- UB2C (R-3m): r²SCAN nearest-neighbour B–C distance 1.50 Å, nearest-neighbour U–C distance 2.46 Å
- K₂YbMgAs₂ (P4̄m2, tetragonal): r2SCAN+rVV10 nearest-neighbour Mg–As distance 2.81 Å, nearest-neighbour Yb–As distance 2.81 Å, nearest-neighbour K–As distance 3.39 Å